| Formula | Symmetry | Theory | r2SCAN hole effective mass along the lightest in-plane direction [m0] | Ratio of maximum to minimum in-plane hole effective mass calculated with r2SCAN |
|---|---|---|---|---|
| AuAlS3 | Pmma | derived from a calculation of effective masses (r2SCAN on HSE06+D3's structure, without spin-orbit coupling) | 0.48 | 12.4 |